Calculated properties

formula  system  method  remark  result
isolated Ni adatom on Cu(110) under 3% biaxial compressive strain  -  RPBE  the same calculation in r2SCAN+rVV10 missed its lab check on metal adatoms  E_ads (vs. isolated atom, negative = bound) -3.321 eV
Al2O3 film on the As-terminated In0.5Ga0.5As(001) substrate  added F atom (bonded to 1 Al at 1.74 Å; 0.1 Å into the amorphous Al2O3 from the interface) at an As dangling bond (backed by one Al, one Ga and one In) with added F (charge -1; spin moment 1 μB; 0.3 Å into the In0.5Ga0.5As from the interface) in a stack  HSE06  one small model of the interface; the alloy is an ordered stand-in; the passivant doesn't stay bonded at the defect; the defect has rebonded away from its first site  fluorine partial atomic charge (IAO scheme, ground state) -0.59 e